Computed values

Compound	System	Functional	net spin moment [μ_B/atom]
Mo2Fe	(001) surface slab, approx. thickness: 13 Å, orientation: {110} (parent cubic basis), substitution: W for outermost Mo	PBEsol	0.67